(0 2 1)-oriented MnCo₆Al₅ surface (Cmmm), Al termination above Co, Al, Co, Al, Co and Mn by r2SCAN → WF 4.3 eV
(3 1 0)-oriented MgGa₅O₈ surface (F4̄3m), Ga₂O₄ termination above 2 O by r2SCAN → WF 3.6 eV
Au (Im-3m), (100) surface, ending in half a plane of Au over Au by r2SCAN → WF 5.0 eV; vs experimental value: Au (fcc, Fm-3m): work function = 5.22 eV (single crystal, (100) face)
(101̄1)-oriented ScMgPd₂Ga₂ surface (P3̄m1), Pd termination above Ga by r2SCAN → WF 4.2 eV
ThRu2 (Fd-3m), (111) surface, ending in Th over 3 Ru by r2SCAN → WF 2.3 eV
(1 0 1)-oriented SrRh₂As₂ surface (I4/mmm), As termination above Rh by r2SCAN → WF 4.2 eV
(0001)-oriented Zr₉Mo₄O₃ surface (P6₃/mmc), MoO₃ termination above 3 Zr by r2SCAN → WF 3.3 eV
(101̄1)-oriented NiAs-type TiAs surface, half a layer of Ti termination above As by r2SCAN → WF 3.2 eV
Y5In3 (P63/mcm), (10-10) surface, ending in Y over Y and In by r2SCAN → WF 3.1 eV
(101̄0)-oriented SrCuF₆ surface (R3̄m), F termination above 2 F and SrCu by r2SCAN → WF 8.9 eV
(112̄1)-oriented NbMnSi surface (P6̄2m), 2 Si termination above 2 Nb by r2SCAN → WF 4.5 eV
AgGeSiP3 (Cm), (100) surface, ending in AgP over Si by r2SCAN → WF 5.4 eV